crystal  space group  system  functional  remark  result
monoclinic barium bismuthate  C2/m  -  RPBE  doubtful  density of states N(E) averaged over approximately EF ± 0.2 eV 0.089 states/eV per atom
trigonal CoAuCu2Sn4 intermetallic  P3m1  under uniaxial strain of -3% in the [11-20] direction  r2SCAN  -  density of states N(E) averaged over approximately EF ± 0.2 eV 0.358 states/eV per atom; strain energy 4.976 meV/atom; σ (uniaxial, tension positive) -2.645 GPa
CaZn2Sb2  P-3m1  -  PBEsol  -  density of states N(E) averaged over approximately EF ± 0.2 eV 0.046 states/eV per atom
fluorite-type cobalt disilicide  -  (001) plane strained biaxially by +1.5%  r2SCAN  -  density of states N(E) averaged over approximately EF ± 0.2 eV 0.336 states/eV per atom; average electron speed at the Fermi level 7.644 10⁵ m/s
TlPb2  P6/mmm  -  r2SCAN  -  density of states N(E) averaged over approximately EF ± 0.2 eV 0.486 states/eV per atom
ZrMoS4  P-6m2  -  r2SCAN+rVV10  doubtful  density of states N(E) averaged over approximately EF ± 0.2 eV 0.156 states/eV per atom
hexagonal zirconium nitride  P63/mmc  uniaxial ε_[0001] = +1%, ε⊥ = 0  AM05  -  density of states N(E) averaged over approximately EF ± 0.2 eV 0.275 states/eV per atom
delafossite CoO2Pd  R-3m  -  PBEsol  doubtful  density of states N(E) averaged over approximately EF ± 0.2 eV 0.177 states/eV per atom
tetragonal FeCo2Ni intermetallic  P4/mmm  -  PBEsol  -  density of states N(E) averaged over approximately EF ± 0.2 eV 0.927 states/eV per atom; average electron speed at the Fermi level 3.267 10⁵ m/s; near-EF spin polarization -56.56 %; maximum spin magnetic moment on a single atom 2.607 Bohr magnetons
monoclinic Au3Ag2In2Sn3 intermetallic  C2/m  -  PBE  -  density of states N(E) averaged over approximately EF ± 0.2 eV 0.382 states/eV per atom
AgInSn  Imm2  -  SCAN  -  density of states N(E) averaged over approximately EF ± 0.2 eV 0.363 states/eV per atom; average electron speed at the Fermi level 11.70 10⁵ m/s
4H hexagonal silver  -  -  vdW-DF-cx  -  density of states N(E) averaged over approximately EF ± 0.2 eV 0.268 states/eV per atom; average electron speed at the Fermi level 13.89 10⁵ m/s
TiZrPTe2  -  sheet, +4.8% uniaxial strain in its plane, at right angles to a shortest lattice vector, other dimensions held  PBE  -  density of states N(E) averaged over approximately EF ± 0.2 eV 0.440 states/eV per atom; strain energy 18.23 meV/atom; uniaxial stress (tension positive) 4.920 N/m
RuCoPdNi  Pmmm  -  PBE  -  density of states N(E) averaged over approximately EF ± 0.2 eV 1.309 states/eV per atom; near-EF spin polarization -17.26 %; maximum spin magnetic moment on a single atom 1.828 Bohr magnetons
tetragonal AlCu intermetallic  P4/mmm  with the lattice vectors of CuNi  PBEsol  -  density of states N(E) averaged over approximately EF ± 0.2 eV 0.312 states/eV per atom
PbSi4CGe4  R3m  at 6 GPa  PBE+rVV10L  -  density of states N(E) averaged over approximately EF ± 0.2 eV 0.275 states/eV per atom